Computed values

* trigonal GaAl2PAs2 (P3m1), sulfur dopant on an arsenic site (next to 4 Al), substitution level 1/8: LDA computed widest gap near the Fermi level 1.136 eV, computed gap between filled and empty levels 0.000 eV
* Ba4Bi3 (I-43d), Pb substituting for Bi, 1 in 12: PET-OMat-S (machine-learned potential) substitution energy 1.04 eV
* Bi2Te3 (R-3m), sheet, 2 layers: PBE+D3(BJ) mean distance to the nearest neighbour 3.098 Å, height between the outermost atoms 17.70 Å, mean spacing of the layers 10.15 Å
* monoclinic Ta6C5Si (C2/m): PBE formation energy -0.35 eV per atom
* GeSi3O8 (Immm), Sb substituting for Ge, 1 in 4: LDA net spin moment of the cell 0.926 μB, largest spin moment on one atom 0.561 μB
* Fe3Co2Ni (P4/mmm), neutral Co vacancy, 24-atom cell, from the pure elements: LDA formation energy 1.56 eV
* Ge3As4 (I-43d), Ce substituting for Ge, 1 in 12: TASK computed widest gap near the Fermi level 0.370 eV, computed gap between filled and empty levels 0.370 eV
* rhombohedral Rb2Sn2O3 (R-3m): HSE06 computed band gap 1.90 eV
* InGa3Al4P6As2 (Pm): PBEsol formation energy -0.43 eV per atom
* monoclinic InGa2Al3P3As3 (Cm): PBEsol Vickers hardness (empirical estimate) 6.277 GPa, longitudinal speed of sound in a polycrystal 5.673 km/s, transverse speed of sound in a polycrystal 3.204 km/s, elastic Debye temperature 376.9 K
* Zr, film, in (11-20) orientation,, ~8 Å thick, outermost Zr replaced by Hf: WC work function 2.74 eV
* trigonal Ti2WMoTe8 (P3m1), phosphorus dopant on a tellurium site (site 1 of 8), substitution level 1/24: rev-vdW-DF2 density of states within about 0.4 eV of the Fermi level 0.434 states/eV per atom